First-principles data

SiO2 on Si(001) under 1.5% biaxial compression, Si atom (bonded to 4 Si at 2.35 to 2.56 Å; 3.5 Å from the defect's centre; 7.6 Å into the Si from the interface) at a Si vacancy (charge 0; 7.7 Å into the Si from the interface) in a stack by r2SCAN ΔSCF on HSE06 geometries (remark: atoms' shifts narrowly missed their lab check; one small model of the interface; the frozen core made Si's shifts 12% too large in test molecules) → Si 2p core-level binding-energy shift ΔE$_{B}$ from the average peak position inside the pristine silicon 0.16 eV